First-principles data

[HISS] CoAgCu4 in P4mm, (110) facet, 7.3 Å thick (remark: doubtful: it includes the strain energy of another functional's geometry): surface energy = 1.09 J/m2
[r²SCAN] Li4SrAs2 in R-3m, (11-20) facet, 6.6 Å thick: surface energy = 0.88 J/m2
[HSE] Hf4SiP in P4/mcc, (101) facet, 4.0 Å thick (remark: doubtful: it includes the strain energy of another functional's geometry): surface energy = 2.15 J/m2
[GGA-PBEsol] WMoPt4 in P4/mmm, (110) facet, 5.8 Å thick: surface energy = 2.88 J/m2
[vdW-DF3-opt1] TiCo in Cmcm, (001) facet, 7.9 Å thick (remark: doubtful: it includes the strain energy of another functional's geometry): surface energy = 2.53 J/m2
[HSE] FeIr2Pd in R-3m, (11-20) facet, 5.4 Å thick (remark: doubtful: it includes the strain energy of another functional's geometry): surface energy = 2.48 J/m2
[r²SCAN] LaAu2GaSn in P4/nmm, (100) facet, 4.5 Å thick: surface energy = 0.96 J/m2
[DFT-LDA] CrIr in P-6m2, (11-20) facet, 4.0 Å thick (remark: doubtful: it includes the strain energy of another functional's geometry): surface energy = 4.24 J/m2
[r²SCAN] LaZnSi in I4_1md, (110) facet, 6.0 Å thick: surface energy = 1.14 J/m2
[r²SCAN] Ba2GeNAs in P21/m, (010) surface, 10.4 Å film: surface energy = 0.45 J/m2
[r2SCAN+SOC] Ba2Sr6Ca in C2/m, (100) facet, 6.2 Å thick (remark: doubtful: it includes the strain energy of another functional's geometry): surface energy = 0.43 J/m2
[DFT-LDA] V5Cr in Cmmm, (100) facet, 6.2 Å thick (remark: doubtful: it includes the strain energy of another functional's geometry): surface energy = 3.12 J/m2